Calculated properties

## Y₂LaMg₅ (Fmmm, #69)
r2SCAN results
calculated band gap: 0.0 eV

## (112̄0)-oriented SnAu₂Sb surface (R3m, #160), 4.1 Å slab
HSE06 results
calculated band gap: 0.0 eV

## (001)-oriented Al₄MoTi surface (Imma, #74), 12.1 Å slab
PBEsol results
calculated band gap: 0.0 eV

## (112̄0)-oriented CoTiSi₄ surface (R3̄m, #166), 3.6 Å slab
HSE06 results
calculated band gap: 0.0 eV

## Zr₅Te₃S (Cm, #8)
r2SCAN results
calculated band gap: 0.0 eV

## Mn₂As (dimanganese arsenide) (F4̄3m, #216), (110) surface plane, 3.9 Å slab
HISS results
calculated band gap: 0.0 eV

## (111)-oriented GaRh₃ surface (Pm3̄m, #221), 6.6 Å slab
HSE12s results
calculated band gap: 0.0 eV

## Fe2Ge (P-62m), (10-10) surface, 11.4 Å film
r2SCAN results
calculated band gap: 0.0 eV